r2SCAN+rVV10 run on polar orthorhombic (Pca21) HfO2 with Sr on 3.12% of the cation sites and Ta on 6.25% of the cation sites, stress-free, one quasi-random Hf29Ta2SrO64 cell, uniform polarization reversal with the polar and spacer layers swapping roles (remark: not checked against measurements; another path to the same state is lower) finished: polarization reversal barrier = 78.1 meV per formula unit
DFT-r2SCAN run on aluminium phosphide (1 1 0) surface [F-43m], slab thickness 19.4 Å, 1×1 surface unit cell, geometry optimized, interplanar distance at the cut 1.94 Å, mixed Al/P termination on both faces, P at depth 2.12 Å from the uppermost atom finished: outward displacement from the ideal bulk position = -0.01 Å, in-plane shift Δr_∥ from the bulk lattice site = 0.02 Å, QTAIM atomic charge = -2.14 e, nearest P–Al separation = 2.328 Å
DFT-r2SCAN run on ordered Hf₀.₅Zr₀.₅O₂ [Cmmm], Na substitutional on Zr (Na_Zr) (remark: this charge state isn't settled) finished: Q_Bader(Na), q = +1 = 0.87 e
DFT-HSE06 run on cassiterite (stannic oxide), Ni substitutional on Sn (Ni_Sn), charge -2, spin 1, about D2h symmetry, nucleus: Sn with 6 O at 2.01 to 2.09 Å, 3.68 Å from the atom with the most spin, mean of 4 alike (remark: the isotropic part lacks core polarization) finished: isotropic ¹¹⁹Sn hyperfine coupling constant A_iso = -37.8 MHz, anisotropic ¹¹⁹Sn hyperfine coupling constant b (A∥ = a + 2b) = -1.50 MHz
DFT-PBEsol run on an α-In2Se3-type monolayer of GaInSeTe2 (Te-Ga-Se-In-Te from the bottom), relaxed from a polar start, fourfold metal below and sixfold above (remark: not checked against measurements) finished: a = 4.147 Å, height difference h between the uppermost and lowermost atomic planes = 6.70 Å, middle-anion height above the mean metal plane = 0.363 Å, out-of-plane 2D polarization (positive upward) = -9.13 pC/m, step in the planar-averaged electrostatic potential, upper vacuum minus lower = -1.031 V
HSE06 on r2SCAN geometries run on amorphous 1:1:2 indium-gallium-zinc oxide, O atom (bonded to 2 Ga and 1 Zn; 3.96 Å from the defect) at an O vacancy holding one H (charge -1; as H on metal; the missing O was bonded to 2 Ga and 1 Zn; nearest metals Ga at 1.5 Å, Ga at 1.7 Å, Zn at 2.1 Å, Zn at 3.2 Å and Zn at 3.4 Å) (remark: such values missed their lab check; a learned potential made the glass; metals trap two of the electrons, and in HSE06 such forms are almost never as stable as charge +1) finished: C_Q(¹⁷O) = 5.99 MHz
ωB97M-V//r2SCAN+rVV10 run on hexagonal La₂O₃(0001) hydroxylated to 10.0 OH/nm², reaction OH* + AcOH → OAc* + H2O (surface group's replacement), surface cell area 1.20 nm² (remark: not checked against measurements; no saddle was found; the product isn't quite the equation's) finished: overall activation energy, largest rise from any state to a later one, with desorption included = 0.30 eV
DD-PBE0 on HSE06 geometries run on wurtzite GaN [P63mc], Fe on Ga's site next to interstitial Li, charge +1, spin 5/2, about Cs symmetry, nucleus: Ga with 4 N at 1.94 to 1.95 Å, 3.2 Å from the atom with the most spin, mean of 2 alike finished: ⁶⁹Ga quadrupole coupling constant = -2.59 MHz, local spin population from Voronoi analysis = 0.010 electrons
TASK on r2SCAN geometries run on crystalline silicon (Fd-3m) with 7.7×10²⁰ cm⁻³ of vanadium impurities occupying 1.56% of the lattice sites, periodic dopants in the neutral charge state, lattice vectors of the r2SCAN-relaxed undoped host, spin-orbit effects omitted (remark: not checked against measurements; its carriers are neither clearly free nor bound; the valence band edge is ill-defined) finished: ΔE on doping, lowest split VBM level (minority spin) = -0.589 eV, share of the valence-band-edge spectral weight in its lowest-energy split component (minority spin) = 14 %, doping-induced shift of the second-lowest level of the split valence band edge (minority spin) = 0.109 eV, spectral weight of the second-lowest-energy component of the split valence band maximum in the minority-spin channel = 81 %
optB88-vdW//rev-vdW-DF2 run on Si₂Cl₆* → SiCl₂SiCl₃* + Cl* on the Ni-terminated δ-Ni₂Si(100) surface (b < a < c setting) with 13.4 Si/nm² preadsorbed, 1.05 nm² surface supercell (remark: the same calculation in rev-vdW-DF2 missed its lab check on clean surfaces' barriers; the saddle is mainly another motion than the bond's breaking) finished: forward activation barrier from the adsorbed reactant = 0.47 eV, TS energy vs. gas-phase reactant = -0.29 eV
DFT-r2SCAN run on Ni at the coincidence boundary between Mo (110) and hexagonal wurtzite AlN (000-1) terminated by N, most compressed Mo site substituted (one solute per 0.84 nm²), 6:5 commensurate cells, misorientation 19.5°, AlN strains 1.4% and -0.6% (remark: not checked against measurements; an idealized interface, with no sites tried inside the AlN) finished: segregation energy from substitutional solution in bulk molybdenum (negative when the solute is bound) = -0.89 eV
DFT-PBEsol run on W [Im-3m], step along [010] on the (100) surface, unreconstructed, one layer high, from the vicinal (301) surface with terraces 4.7 Å wide, for the W atom with 13 neighbours within 3.28 Å finished: outward displacement from the bulk position normal to the vicinal surface = 0.02 Å, average bond length change relative to bulk = -0.5 %, occupied d-band center relative to the Fermi level = -3.09 eV